r2SCAN+rVV10 run on SiH2(NEt2)2 adsorbed on hydroxylated bixbyite In2O3(111), with 3.4 bridging OH per nm², adsorbed as the whole molecule, 0.56 per square nanometre (remark: at best metastable, as a reacted form is lower in r2SCAN+rVV10; a bond of the surface opens) finished: surface deformation energy = 0.91 eV, deformation energy of the adsorbate = 1.93 eV, interaction energy (E_int) of the distorted fragments, adsorbate and surface = -4.55 eV, Ec^nl contribution to E_ads = -0.81 eV
r2SCAN+rVV10 run on NH₂ adsorbed on GaN(101̄0) with one OH on each top Ga and one H on each top N, adsorbed as the whole molecule, 1.01 per square nanometre finished: surface deformation energy = 0.13 eV, deformation energy of the adsorbate = 0.01 eV, interaction energy (E_int) of the distorted fragments, adsorbate and surface = -0.62 eV, Ec^nl contribution to E_ads = -0.12 eV, adsorption-induced change in zero-point energy = 0.08 eV, highest harmonic wavenumber of the adsorbate = 3417 cm-1
r2SCAN+rVV10 run on SF6 adsorbed on hydroxylated monoclinic HfO2(001), with 7.6 bridging OH per nm², coverage 0.95 per nm², intact finished: surface deformation energy = 0.01 eV, deformation energy of the adsorbate = 0.01 eV, interaction energy (E_int) of the distorted fragments, adsorbate and surface = -0.39 eV, Ec^nl contribution to E_ads = -0.27 eV